Computed values

SevenNet-l3i5 (machine-learned potential) predicts that Pb2SSe [I41/amd] (at 1 GPa) (remark: without LO-TO splitting) has a highest Γ-point phonon frequency of 166 cm⁻¹.

GGA-PBEsol predicts that Cd3HgTl4Cl4 [I-42m] (-1.2% equibiaxial strain in (001)) (remark: without LO-TO splitting) has a highest Γ-point phonon frequency of 117 cm⁻¹.

GGA-PBEsol gives BaCa2LaIr [P4/mmm] (remark: without LO-TO splitting) a highest Γ-point phonon frequency of 204 cm⁻¹.

r²SCAN gives Fe5Ni [P4/mmm] (-1.5% [001] uniaxial strain) (remark: not the ground state; without LO-TO splitting) a highest Γ-point phonon frequency of 300 cm⁻¹.

bond-order (force field) gives ordered CdSe0.6Te0.4 [R3m] (-1.5% [0001] uniaxial strain) (remark: without LO-TO splitting) a highest Γ-point phonon frequency of 220 cm⁻¹.

HISS predicts that Au5Ni [P4/mmm] (remark: without LO-TO splitting) has a highest Γ-point phonon frequency of 214 cm⁻¹.

HSEsol predicts that Ga3NAs2 [P3m1] (remark: without LO-TO splitting) has a highest Γ-point phonon frequency of 603 cm⁻¹.

r²SCAN gives CdHfO3 [R-3] (remark: without LO-TO splitting) a highest Γ-point phonon frequency of 655 cm⁻¹.

r²SCAN predicts that InAl3P4 [P-4m2] (remark: without LO-TO splitting) has a highest Γ-point phonon frequency of 462 cm⁻¹.

GGA-PBEsol predicts that LiTi2C [R3m] (remark: without LO-TO splitting) has a highest Γ-point phonon frequency of 664 cm⁻¹.

N12 gives Ca3Se2Te [P-3m1] (remark: without LO-TO splitting) a highest Γ-point phonon frequency of 240 cm⁻¹.

PET-OMat-S (machine-learned potential) predicts that Cu2CoSnS4 [I-42m] (remark: not the ground state; without LO-TO splitting) has a highest Γ-point phonon frequency of 317 cm⁻¹.